First-principles data

r2SCAN+rVV10 run on single Cu atom on freestanding 1H-phase MoSe2 monolayer with both Se atoms removed from each of two neighbouring columns, at its adsorption site finished: Cu Bader charge = 0.11 e, Hirshfeld spin population of Cu, N↑ − N↓ = 0.00 Bohr magnetons, net magnetic moment (spin) = 1 Bohr magnetons, r_min(Cu–Se) = 2.40 angstrom, r_min(Cu–Mo) = 2.50 angstrom
DFT (r2SCAN) run on tungsten mononitride (Pm-3m), diffusion of interstitial Cu finished: copper Bader net charge in the minimum-energy state = 0.83 e, magnetic moment of the copper atom in the minimum-energy configuration = 0.0 Bohr magnetons, relaxation volume in the lowest-energy state = 6.4 Å³, closest Cu-N contact in the lowest-energy structure = 2.10 angstrom
DFT (r2SCAN) run on vanadium nitride (P-6m2), vacancy-mediated migration of Cu, V-site substitutional–vacancy pair, vacancy also on the V site (remark: a structure wasn't relaxed in its final electronic state) finished: copper Bader net charge in the minimum-energy state = 0.70 e, magnetic moment of the copper atom in the minimum-energy configuration = 0.0 Bohr magnetons, relaxation volume in the lowest-energy state = -0.8 Å³, closest Cu-N contact in the lowest-energy structure = 2.11 angstrom, closest Cu-V contact in the lowest-energy structure = 2.59 angstrom
DFT (r2SCAN) run on zinc oxide (P63mc), Cu substituting for Zn at a prismatic stacking fault (PSF) on (11-20), R = 1/2[1-101], q = -1 (remark: the charge may not stay on the guest) finished: copper Bader net charge at the nearest site to the fault plane = 0.69 e, nearest-neighbour distance of Cu at the site closest to the fault plane = 1.888 angstrom, copper Bader net charge away from the fault (bulk-like site) = 0.84 e, dNN(Cu) far from the fault = 2.005 angstrom
r2SCAN on r2SCAN+rVV10 geometries run on pristine Cu(111), surface Cu atom (bonded to 9 Cu, and to Cl and Mo of the adsorbate; 0.1 Å above the adsorbate-free surface's top heavy atom; one of 2 alike) beside intact adsorbed MoCl5, 1.14 nm⁻² coverage (remark: may include a change of magnetic state) finished: atoms-in-molecules (AIM) charge on Cu with the core vacancy present and its charge counted = 0.62 e
DFT (r2SCAN) run on amorphous Y2Si2O7 with one added Cu atom, q = 0, average of the lowest-energy sites of the cells (remark: a learned potential made the glass) finished: Cu Bader charge = 0.12 e, net magnetic moment (spin) = 1 Bohr magnetons
r2SCAN on r2SCAN+rVV10 geometries run on bare Cu2O(111), surface Cu atom (bonded to 2 O; 0.7 Å below the surface's top heavy atom; one of 12 alike) (remark: another termination may be more stable; the surface is metastable, as it has a lower form; less sure, as electrons probably drifted into a level that the hole pulls down) finished: atoms-in-molecules (AIM) charge on Cu with the core vacancy present and its charge counted = 1.13 e
DFT (r2SCAN) run on amorphous HfO2 with one added Cu atom, q = 0, mean over supercells (remark: a learned potential made the glass; charge or spin leaves the guest in some cells) finished: Cu Bader charge, initial configuration of migration = 0.50 e, M_tot at the migration IS = 1 Bohr magnetons, NN distance of Cu (initial state, IS, of the migration path) = 1.96 angstrom, host strain energy at the start of the migration path = 0.99 eV